| Formula | Symmetry | Method | Remark | Excess enthalpy over a mechanical mixture of P3̄m1 TiSe₂ and P3̄m1 ZrSe₂ [meV per atom] |
|---|---|---|---|---|
| trigonal ordered Zr₀.₇₅Ti₀.₂₅Se₂ | P3̄m1 | PET-MAD-S 1.6 (machine-learned potential) | doubtful: it includes the strain energy of another functional's geometry | 16.91 |
| monoclinic ordered Zr₀.₅Ti₀.₅Se₂ | P2/m | LAK | doubtful: it includes the strain energy of another functional's geometry | 17.60 |